1. W2C (Pbcn), (001) surface, 5.2 Å film: AM05 (remark: doubtful) density of electronic states g(E) within roughly 0.2 eV on either side of the Fermi level 0.363 states/eV per atom
2. chalcopyrite silver aluminium selenide(110) slab (I-42d), thickness t = 8.4 Å: PET-OMAD-S (machine-learned potential) specific surface energy 0.4 J m-2
3. WSiC2 (P63mc), neutral C vacancy (next to 3 Si and 1 W), 32-atom cell: DFT (PBE) average outward movement of the atoms coordinating the defect site -0.165 Å, maximum atomic displacement in the host lattice 0.331 Å
4. Hf$_{2}$WTi$_{2}$C$_{5}$ (R3m): WC density of electronic states g(E) within roughly 0.4 eV on either side of the Fermi level 0.242 states/eV per atom
5. AlAs (I-4m2), neutral As vacancy, under -1% of biaxial strain in the (001) plane, 32-atom cell, Al-rich: DFT (PBEsol) defect formation enthalpy ΔH$_{f}$ 2.8 eV
6. Ni2Cu3 (R-3m), (10-11) surface, 6.5 Å film: DFT (PBE) mean nearest-neighbour (NN) spacing 2.452 Å, slab thickness d between the centres of the outermost atoms 5.657 Å, minimum distance between any two atoms 2.394 Å
7. Sn$_{3}$SiGe$_{5}$C$_{9}$ (P31m): SevenNet-0 (machine-learned potential) formation energy per atom 0.5 eV atom⁻¹
8. In$_{3}$AsSb$_{2}$ (Imm2), zinc at the indium position (Zn$_{In}$) (next to 2 As and 2 Sb), with 16.7% zinc: DFT (PBEsol) a-axis lattice constant 4.394 Å, length of lattice vector b 13.36 Å, unit cell dimension c 6.328 Å, ⟨d⟩ from the doped site to its 4 NNs 2.557 Å, volume change per atom -4.529 %
9. InCu7O4 (C2/m), neutral Cu vacancy (site 4 of 4), 24-atom cell, from the pure elements: DFT-LDA (remark: doubtful: it includes the strain energy of another functional's geometry) defect formation enthalpy ΔH$_{f}$ 0.6 eV
10. GaBP$_{2}$ (R3m), silicon at the gallium position (Si$_{Ga}$), 1 in every 7 substituted: PET-MAD-S 1.6+D3(BJ) (machine-learned potential) ΔE$_{sub}$ -0.1 eV
11. alpha-tin monoxide, nanosheet, 3 layers thick: r2SCAN meta-GGA valence band maximum below the vacuum level 4.4 eV [experiment: SnO (P4/nmm): ionisation energy 4.65 eV (film, p-type, measured in air, photoelectron spectroscopy in air)]
12. SiGeO$_{4}$ (P2$_{1}$/c): DFT (PBE) formation energy per atom -1.8 eV atom⁻¹